Within RPBE on r2SCAN geometries, vacancy-assisted calcium migration in HfB₂ in P6/mmm (at a Hf lattice site with a paired Hf vacancy, rich limits bounded by the pure elements or by spontaneously forming vacancies, no competing compounds included) (remark: the same calculation in r2SCAN missed its lab check; may not be converged with the cell's size; diffusion in real samples may be far faster) is found to have a Q with thermal equilibrium vacancies (Hf-rich limit) of 10.69 eV and a Q with thermal equilibrium vacancies (B-rich limit) of 7.75 eV.
Within PBEsol on r2SCAN geometries, vacancy-assisted titanium migration in NbAl₃ in I4/mmm (at an Al lattice site with a paired Al vacancy, rich limits bounded by the pure elements or by spontaneously forming vacancies, no competing compounds included) (remark: the same calculation in r2SCAN missed its lab check; an upper bound; diffusion in real samples may be far faster) is found to have a Q with thermal equilibrium vacancies (Nb-rich limit) of 2.78 eV and a Q with thermal equilibrium vacancies (Al-rich limit) of 3.35 eV.
Vacancy-assisted palladium migration in Ta₂C in P-3m1 (at a Ta lattice site with a paired Ta vacancy, rich limits bounded by the pure elements or by spontaneously forming vacancies, no competing compounds included) was studied in optB86b-vdW on r2SCAN geometries (remark: the same calculation in r2SCAN missed its lab check; diffusion in real samples may be far faster), where its Q with thermal equilibrium vacancies (Ta-rich limit) equals 7.71 eV and its Q with thermal equilibrium vacancies (C-rich limit) equals 6.72 eV.
Zr migration by the vacancy mechanism in ZrC in Fm-3m (self-diffusion, rich limits set by the pure elements or spontaneous vacancies, ignoring other compounds) was studied in optB86b-vdW on r2SCAN geometries (remark: the same calculation in r2SCAN missed its lab check; a lower resting form isn't counted; diffusion in real samples may be far faster), where its Q with thermal equilibrium vacancies (Zr-rich limit) equals 12.15 eV and its Q with thermal equilibrium vacancies (C-rich limit) equals 10.96 eV.